DFT results

With PBEsol+DMFT, we obtain for Ni5LiP (P4/mmm) a max. long-lived d moment (PM state) of 0.324 μB, a maximum short-time (τ = 0) d-shell moment of 0.994 μB and a quasiparticle mass enhancement of 1.690. Calculations on Na2InGaTe4 (I-42m) with SCAN+rVV10 yield a heat of formation of -0.59 eV atom⁻¹. Calculations on V2InN (P63/mmc) with SevenNet-0 (machine-learned potential) (remark: without LO-TO splitting) yield an ω_max(Γ) of 463 cm^-1. Calculations on Y3Co2In4 (P-6) with PET-OMat-S (machine-learned potential) yield a heat of formation of -0.38 eV atom⁻¹. With WC, we obtain for SrLiP (P63/mmc) (on the lattice of SrLiAs) a G_VRH of 33.30 GPa, a Young's modulus (Voigt–Reuss–Hill average) of 76.31 GPa, a single-crystal elastic constant C11 of 86.35 GPa, a single-crystal elastic constant C12 of 15.02 GPa and a single-crystal elastic constant C13 of 15.60 GPa. With HSE06, we obtain for CuInSi2O6 (R3) (+1% biaxial strain in the (0001) plane) a unit-cell parameter a of 4.844 angstrom, a c-axis length of 14.54 angstrom, a theoretical density of 5.572 g cm⁻³, a mean nearest-neighbor separation of 1.837 angstrom, a shortest center-to-vertex distance in the Si coordination polyhedron of 1.777 angstrom and a first-shell Si bond distance (max.) of 1.829 angstrom. With PBEsol, we obtain for CeIr3B (Pm-3m) (-2.4% biaxial strain parallel to (001)) a magnetic moment per atom of 0.01 μ_B/atom. With EAM (force field), we obtain for Co9AgCu2 (P-1) (-1.5% biaxial strain parallel to (001)) an E_strained − E_unstrained of 2.977 meV/atom and a half-trace of the in-plane stress tensor (compression negative) of -2.768 GPa. With MACE-MPA-0+D3(BJ) (machine-learned potential), we obtain for Cd2AlIn3S8 (R-3m) an average volume per atom of 21.9 Å³ per atom. With r2SCAN, we obtain for Cs2LiFeCl6 (Fm-3m) (remark: not the ground state) a largest local magnetic moment (spin contribution) of 4.011 μB. With r2SCAN+D3(BJ), we obtain for B5PAs3Sb (R3m) (-1% biaxial strain parallel to (0001)) a directional harmonic mean hole mass ⟨1/mh*⟩⁻¹ of 0.284 m_e. Calculations on Au4Cu3In (I4/mmm) (+2.4% uniaxial deformation along [100], cell otherwise fixed) with r2SCAN yield a mean density of states in a window of roughly ±0.2 eV centred on EF of 0.325 states/eV per atom and a uniaxial stress σ (positive in tension) of 3.621 GPa. Calculations on Cu2In2S3Te (C2) (at 1 GPa) with HSE06 yield a first-shell In bond distance (max.) of 2.734 angstrom and a change in cell volume of -2.057 %. Calculations on PtCuPTe2 (Cmc21) (+2% biaxial strain parallel to (100)) with r2SCAN yield an average volume per atom of 22.1 Å³ per atom. Calculations on C18H8N4O2 (P21/c) (2 GPa) with HSE06+D3(BJ) yield a calculated Eg of 2.37 eV. Calculations on MoCl3 (Pm-3m) with LAK (remark: doubtful: a missing or small moment may come from starting with too little spin, or none) yield a mean density of states in a window of roughly ±0.2 eV centred on EF of 1.281 states/eV per atom and an average electron speed at the Fermi level of 3.170 10⁵ m/s.